Computed values

[ωB97X-D3(BJ)] gaseous TaBrCl4: dipole moment = 0.18 D
[DFT-HSE06] monoclinic zirconia, tungsten dopant on a zirconium site (W_{Zr}), charge +1, spin 1/2, about C1 symmetry, nucleus: O with 1 W at 2.04 Å and 3 Zr at 2.19 to 2.33 Å, 2.04 Å from the atom with the most spin: isotropic ¹⁷O hyperfine coupling a = 1.10 MHz, axial ¹⁷O hyperfine coupling b (A∥ = a + 2b) = -3.53 MHz, quadrupole coupling eQVzz/h of ¹⁷O = -2.33 MHz, field-gradient asymmetry η = 0.86, net spin on the atom (in its Voronoi cell) = 0.024 electrons, net p spin on the atom (in its PAW sphere) = 0.002 electrons
[r²SCAN+rVV10] α-cristobalite SiO2(101) at a surface fluorine coverage of 4.9 nm⁻², surface F atom (bonded to Si, and to Hf of the adsorbate; level with the adsorbate-free surface's top heavy atom) beside intact adsorbed Hf(NEtMe)4, adsorbed at a surface density of 0.61 × 10¹⁴ per cm²: bond length F-Si = 1.79 Å, bond length F-Hf (to the adsorbate) = 2.26 Å
[r²SCAN+rVV10] a free-standing (-111) film of 6 cation layers cut from monoclinic (P21/c) ZrO2, bare, doped with 1 Sr for Zr and 1 O vacancy per 44 Å² cell, dopants in the second cation layer (remark: not checked against measurements; includes a move of the O vacancy to the surface): solution energy (taking up rock-salt SrO and giving off monoclinic ZrO2) = 0.740 eV per Sr, change on doping in the vacuum-level step (face near the dopants minus far face) = -0.61 eV
[DFT-HSE06] interstitial C atom in the vicinity of the a-HfO2/a-InGaZn4O7 interface, 4.3 Å into the amorphous HfO2 from interface 1, bonded to 3 O at charge +4, bonded to 1 Hf + 2 O at charge +2 (remark: one site in one model): net spin moment (charge state +3) = 1 μB, length of the C atom's shortest bond, to O (charge state +3) = 1.292 Å, intrinsic atomic orbital (IAO) charge of the C atom (charge state +3) = 0.43 e, largest Hirshfeld spin of one atom, on C (charge state +3) = 0.42 μB
[r²SCAN molecular dynamics] chlorine-terminated Si0.5Ge0.5 (100) in the 2×1 reconstruction with singly capped dimer atoms, one impact of a neutral 25 eV Xe atom, vertical incidence, aimed 0.1 Å from the highest Si, line passing 0.64 Å from an Cl at z = +1.9 Å and 0.10 Å from an Si at z = 0 (z up from the top), slab 0 K (remark: one trajectory, not a mean): greatest recoil energy of any of the slab's Cl atoms = 11.88 eV
[DFT-HSE06] monoclinic gallium oxide, osmium dopant on a gallium site (Os_{Ga}), 6-coordinate Ga site, mean Ga–O bond length 2.00 Å, spin-only moments 2 μB (charge +1) and 1 μB (charge 0) (remark: the host also self-traps holes; such values missed their lab check): emission width at 0 K (hole capture at charge 0) = 0.53 eV
[r²SCAN molecular dynamics] gallium phosphide in F-43m, No. 216, recoiling P atom, coordination 4 Ga, 144-atom box, 0 K, recoil angle ≈3° to [111] and 68° to a PKA-to-neighbor bond vector, impact parameter b = 2.0 Å for Ga 4.0 Å ahead (remark: not checked against measurements): threshold displacement energy (for any lasting damage) = 11.4 eV, threshold displacement energy (for a Frenkel pair, not necessarily of the struck atom) = 13.7 eV
[PBE0-D3(BJ)/SMD//B3LYP-D4] the aqueous cleavage of the Ga-As bond of Ga(OH)2(H2O)-AsH2 (a cluster model of GaAs) by HF, 1 further explicit water, etchant at 1 mol/L, a path on which the metal first binds the new group (remark: this method missed its lab check; in ωB97M-V/SMD it lies below a neighboring minimum, so is no barrier from that side; includes the metal's uptake of water; the metal may hold too few waters): Gibbs energy of the third transition state relative to the separated reactants (Ga-As breaks, 25 °C) = 4.5 kJ/mol
[DFT-r2SCAN] cubic boron nitride, Mo_{i} migration, path: the lowest for long-range travel, charge +2 (remark: a rival form or path lies close; not checked against measurements): migration volume (positive if pressure raises the barrier) = -3.5 Å³, slope of the migration barrier with tensile biaxial strain in the (001) plane (minimum over orientations) = 83 meV/%, slope of the migration barrier with tensile biaxial strain in the (001) plane (maximum over orientations) = 204 meV/%, slope of the migration barrier with tensile strain under uniaxial stress along [110] (minimum over orientations) = -26 meV/%, slope of the migration barrier with tensile strain under uniaxial stress along [110] (maximum over orientations) = 226 meV/%
[rev-vdW-DF2] adsorbate-free Ni(111) surface, ordered monolayer of the carboxylic acid C13H23F3O2 (R-COOH → RCOO* + ½ H2, R = 12,12,12-trifluorododecyl), packing density 4.81 molecules/nm², 1 per supercell (remark: this kind of calculation missed its lab check; such changes were mostly too negative): change in work function on coating = 0.01 eV
[PBEsol at r²SCAN's lattice] gallium nitride, indium–beryllium complex (In_{Ga}–Be_{i}), charge +2, Cs symmetry, local vibrational mode: the 2nd highest of 5: harmonic wavenumber = 817 cm-1